Computed values

aqueous equilibrium [Cu(CN)2(H2O)]⁻ + CN⁻ ⇌ [Cu(CN)3]²⁻ + H2O, ligand, in any protonation state: cyanide
functional: LC-ωPBE-D3(BJ)/SMD//B3LYP-D4 with no outer waters
remark: the same calculation in ωB97M-V/SMD missed its lab check; the method's mean absolute error on like measurements is 10.4 log units
log10 of the association constant at 25 °C: 9.1

AlNTi2 [P6_3/mmc], interstitial vanadium diffusion
functional: optB86b-vdW on r²SCAN geometries
local magnetic moment on V in the most stable configuration: 0 μB

InP (F-43m) with Cl on 3.12% of the P sites (6.1×10²⁰ cm⁻³), periodic array of neutral dopants, at the undoped r2SCAN+rVV10 lattice, site symmetry m, no spin-orbit coupling
functional: HSE06 on r²SCAN geometries
remark: not checked against measurements; the host is distorted throughout the cell; other states lie between the host-like edges
theoretical ΔEg on doping (host-like band edges): 0.134 eV
theoretical minimum filled-to-empty band gap E_gap of the doped material across the Brillouin-zone sampling points: 1.268 eV

clean In2O3(111) (bixbyite, space group Ia-3), O atom (in HO2; bonded to O, and to 2 In of the surface) of reacted H2O2 (split into HO2 (on In) and H (on O)), coverage 0.56 per nm²
functional: r²SCAN ΔSCF on r²SCAN+rVV10 geometries
remark: not checked against measurements; other products may be lower; less sure, as electrons probably drifted into a level that the hole pulls down
O 1s binding energy shift relative to the O atom bonded to H and O in gas-phase H2O2: -3.60 eV
O 1s CLS final-state component relative to gas-phase H2O2 O bound to H and O: -3.23 eV

ferroelectric t-BaTiO3(001) (P4mm) between (001)-oriented platinum plates with no voltage across them, 17 cation planes thick, ending in BaO, fcc Pt strained to fit the film, abrupt single-domain model, with Sr in place of all the outermost cations at its top interface, polarized away from the top interface, at the interface that the polarization points away from
functional: r²SCAN+rVV10
remark: not checked against measurements
number of contacts per unit area between film O and electrode Pt atoms: 6.4 per nm²
minimum O(film)–Pt(electrode) interatomic distance d_min: 2.06 Å
avg. contact length, film O to electrode Pt: 2.06 Å
number of contacts per unit area between film Sr and electrode Pt atoms: 31.8 per nm²
minimum Sr(film)–Pt(electrode) interatomic distance d_min: 2.86 Å
avg. contact length, film Sr to electrode Pt: 3.55 Å

reaction Pt(CH3)2(cod)(g) + (CH3)3CNH2(g) → Pt(s) + CH3C(CH2)NH2(g) + 11/2 C2H4(g), cod: 1,5-cyclooctadiene
functional: ωB97M(2) with measured sublimation enthalpies
remark: the same calculation in ωB97M-V missed its lab check
ΔH(298 K) of reaction: 3.41 eV

HZO [Pc], La_Zr–Sr_Hf center, polar orthorhombic phase, Hf and Zr in alternate (001) planes, charge 0, spin 1/2, about C1 symmetry, nucleus: Zr with 8 O at 2.03 to 2.59 Å, 2.2 Å from the atom with the most spin
functional: r²SCAN on HSE06 geometries
remark: the defect's images may have set the spin's place; the isotropic part is numerically unsure by about 3 MHz; the isotropic part lacks core polarization; in a test radical the isotropic part was over 25% off the all-electron value
isotropic hyperfine parameter a for zirconium-91: 11.5 MHz

bare Al(111) surface, surface Al atom (bonded to 8 Al, and to Ru of the adsorbate; 0.2 Å above the adsorbate-free surface's top heavy atom) beside the adsorbed product of the step RuCp2 → Ru(C5H5)* + C5H5*, coverage 0.91 per nm²
functional: r²SCAN on r²SCAN+rVV10 geometries
remark: the product may have lower forms
ground-state q_Bader(Al): 0.69 e
final-state Bader charge of Al, including the core-hole charge: -0.70 e

3-atom nickel cluster supported on monolayer PtSe2 in the 1T phase, lowest form found, unreacted with the surface
functional: r²SCAN+rVV10
remark: this method missed its lab check; rests on an intact structure that is metastable against reacting with the surface
energy per atom to break the cluster up completely into isolated adatoms on the surface: 0.20 eV
detachment energy of one atom to an isolated adatom: 0.55 eV
E/atom above the bulk metal: 1.94 eV
Eb = (E_slab + n E_atom − E_cluster/slab)/n: 2.91 eV

cubic Y2O3 [Ia-3], Ca on Y's site next to Ge on Y's site, charge +1, spin 1/2, on the Y site with 6 O at a mean 2.28 Å and the Y site with 6 O at a mean 2.28 Å, about C1 symmetry, nucleus: Y with 6 O at 2.19 to 2.43 Å, 2.29 Å from the atom with the most spin
functional: DFT-HSE06
remark: the isotropic part lacks core polarization
A_iso(⁸⁹Y): 6.64 MHz
A_dip(⁸⁹Y) (A∥ = A_iso + 2A_dip): 0.15 MHz

S3SeZn4 [P-43m], Na_i, an ordered alloy
functional: DFT-HSE06
remark: a lower state may be missing; this method missed its lab check
most positive stable charge state: 1 e
lowest value of q among the stable charge states: 0.00 e

amorphous ternary oxide containing indium and gallium in a mole ratio of 1 to 2, O atom (bonded to 3 Ga; 3.67 Å from the defect) at an O vacancy holding one H (charge +1; as H on metal; the missing O was bonded to 1 In and 3 Ga; nearest metals Ga at 1.9 Å, Ga at 1.9 Å, Ga at 2.2 Å, In at 2.3 Å and Ga at 3.4 Å)
functional: LAK on r²SCAN geometries
remark: such values missed their lab check; a learned potential made the glass
electric quadrupole coupling constant C_Q of the O-17 nucleus: 4.19 MHz